tetragonal Sr2MgTeO6; r2SCAN meta-GGA; mass density 5.65 g/cm3; formation energy with respect to competing phases -64 meV atom⁻¹; cohesive energy of the solid 5.01 eV per atom
beta-LiAsSe2; GGA-PBE; mass density 4.39 g/cm3; formation energy with respect to competing phases -8 meV atom⁻¹; cohesive energy of the solid 3.02 eV per atom
Cu3CrF12 (R-3, no. 148); r2SCAN+U; mass density 4.16 g/cm3; formation energy with respect to competing phases 15 meV atom⁻¹
H2SeO3 (P-1, no. 2); r2SCAN+rVV10; mass density 3.14 g/cm3; formation energy with respect to competing phases 12 meV atom⁻¹; cohesive energy of the solid 3.56 eV per atom [expt.: H2SeO3 (P212121): density 3 g/cm³ (288 K)]